Within DFT-r2SCAN, YPtGa (Pnma) is found to have an E_form of -1.20 eV per atom.

Within r²SCAN+rVV10, monoclinic MnTaTe4 (C2/m) is found to have an E_form of -0.38 eV per atom.

Within DFT-r2SCAN, a random solid solution of Cu2Cd0.5Fe0.5GeSe4 (I-42m) is found to have an E_form of -0.37 eV per atom.

Within DFT-r2SCAN, cubic HgRh2Se4 (Fd-3m) is found to have an E_form of -0.47 eV per atom.

xenotime YPO4 (I41/amd) was studied in DFT-r2SCAN, where its E_form equals -3.30 eV per atom.

monoclinic RhGeS3 (C2/m) was studied in r²SCAN+rVV10, where its E_form equals -0.43 eV per atom.

Within r²SCAN+rVV10, rhombohedral UHTeBr (R3m) is found to have an E_form of -1.06 eV per atom.

A random alloy of GeS0.375Se0.625 (Pnma) was studied in r²SCAN+rVV10, where its E_form equals -0.23 eV per atom.

Within r²SCAN+U, a random solid solution of Bi2Fe2Al2O9 (Pbam) is found to have an E_form of -2.16 eV per atom.

A random solid solution of CuAlxIn1−xSe2 (x = 0.375) (I-42d) was studied in DFT-r2SCAN, where its E_form equals -0.63 eV per atom.

orthorhombic Sc2SeS2 (Immm) was studied in DFT-r2SCAN, where its E_form equals -2.11 eV per atom.

Within r²SCAN+rVV10, a random solid solution of PtxPd1−xTe2 (x = 0.25) (P-3m1) is found to have an E_form of -0.37 eV per atom.

Within DFT-r2SCAN, a random alloy of Ge0.738Si0.262O2 (P42/mnm) is found to have an E_form of -2.08 eV per atom.

Within DFT-r2SCAN, rhombohedral Y5Zr3N8 (R-3m) is found to have an E_form of -1.97 eV per atom.

A random alloy of Hg0.371Zn0.629Te (F-43m) was studied in r²SCAN+rVV10, where its E_form equals -0.39 eV per atom.

A random solid solution of LuxY1−xVO3 (x = 0.625) (Pnma) was studied in r²SCAN+U, where its E_form equals -3.27 eV per atom.